According to DFT-r2SCAN, tetragonal PtCuAl$_6$ (space group P4/mmm, No. 123) (12 GPa) has a change in volume of -8.140 %.
According to r2SCAN+D3(BJ), HfVTi3S10 (space group P3m1) has a net magnetic moment of 0.07 μB per atom.
According to DFT-r2SCAN, monoclinic MoW$_6$ (space group C2/m, No. 12) has a formation energy of 0.00 eV per atom.
According to DFT-HSE06, cubic Be$_5$Fe (space group F$\bar{4}$3m, No. 216) (ε_[001] = +3%, uniaxial) has a density of states within about 0.2 eV of the Fermi level of 0.175 states/eV per atom, a spin polarisation near the Fermi level of -47.43 % and a largest spin moment on one atom of 2.571 μB.
At the DFT (LDA) level, stibnite Sb2S3 (space group Pnma) (+1.5% shear strain between [001] and [010]) shows a mean electron effective mass of 0.40 electron masses.
According to r2SCAN+D3(BJ), triclinic C$_4$H$_5$N$_3$O$_5$ (space group P$\bar{1}$, No. 2) has a computed band gap of 2.82 eV.
According to r2SCAN+rVV10, orthorhombic Nb$_2$MoWS$_8$ (space group Pmm2, No. 25) has a density of states within about 0.4 eV of the Fermi level of 0.460 states/eV per atom.
According to DD-r2SCANH, GeF4 (space group C2/c) (+2% biaxial strain in the (010) plane) has a computed smallest direct gap of 13.24 eV.
At the PET-OMat-S+D3(BJ) (machine-learned potential) level, trigonal SbS (space group P$\bar{3}$m1, No. 164) (biaxially strained by -0.5% in the (0001) plane) shows an energy relative to the unstrained cell of 0.290 meV/atom and a mean in-plane stress, positive in tension of -0.371 GPa.
At the PET-OMAD-S (machine-learned potential) level, SrCaF4 (space group P4/mmm) (-2% biaxial strain in the (001) plane) shows a volume of 14.2 Å³ per atom.
According to PET-OMAD-S (machine-learned potential), LuVN2 (space group P63/mmc) (remark: without LO-TO splitting) has a highest zone-center phonon frequency of 717 cm⁻¹.
At the optPBE-vdW level, tetragonal Mn$_5$Fe$_4$Pd (space group P4/mmm, No. 123) shows a density of states within about 0.2 eV of the Fermi level of 1.105 states/eV per atom, a spin polarisation near the Fermi level of 49.21 % and a largest spin moment on one atom of 3.206 μB.
According to DFT-PBEsol, orthorhombic Er-211 (space group Immm, No. 71) (remark: doubtful) has a density of states within about 0.2 eV of the Fermi level of 0.451 states/eV per atom and a spin polarisation near the Fermi level of -74.62 %.
At the SevenNet-0 (machine-learned potential) level, tetragonal HfZrIr$_2$Co$_2$In$_2$ (space group P$\bar{4}$m2, No. 115) (biaxially strained by -0.8% in the (001) plane) shows an energy relative to the unstrained cell of 0.286 meV/atom and a mean in-plane stress, positive in tension of -0.322 GPa.
At the DFT-HSE06 level, orthorhombic CeAuOS (space group Cmme, No. 67) (under +1.8% shear between [010] and [001]) shows a net magnetic moment of 0.25 μB per atom.
At the DFT-PBEsol level, cubic Re$_3$Ge (space group Pm$\bar{3}$n, No. 223) shows a volume of 14.5 Å³ per atom.
At the vdW-DF-cx level, monoclinic Hf$_3$Ti$_2$S$_5$Se$_5$ (space group Cm, No. 8) (biaxially strained by -2% in the (010) plane) shows a computed band gap of 0.00 eV.
According to DFT-PBEsol, PtHgF6 (space group R-3) (+0.8% uniaxial strain along [0001]) has an energy relative to the unstrained cell of 0.051 meV/atom and a uniaxial stress, positive in tension of 0.202 GPa.
According to DFT-HSE06, SrMgPt2Si2 (space group P-3m1) has a density of states within about 0.2 eV of the Fermi level of 0.278 states/eV per atom.
At the DFT-HSE06 level, L12 CrPd$_3$ (space group Pm$\bar{3}$m, No. 221) shows a density of states within about 0.4 eV of the Fermi level of 0.682 states/eV per atom, a spin polarisation near the Fermi level of -19.45 % and a largest spin moment on one atom of 3.780 μB.
According to SevenNet-0 (machine-learned potential), orthorhombic EuMg$_5$Ga$_2$ (space group Immm, No. 71) has a lowest optical phonon at the zone centre (negative if imaginary) of 53.41 cm⁻¹.
According to optB88-vdW, orthorhombic La$_3$FeO$_6$ (space group Cmc2$_1$, No. 36) ((001)-layered antiferromagnetic order) has a computed smallest direct gap of 1.607 eV.
According to DFT-PBEsol, Cd2GaBiO6 (space group R3) (remark: without LO-TO splitting) has a highest zone-center phonon frequency of 607 cm⁻¹.
At the DFT-r2SCAN level, orthorhombic LaCu$_2$AsP (space group Cmcm, No. 63) shows a volume of 17.9 Å³ per atom.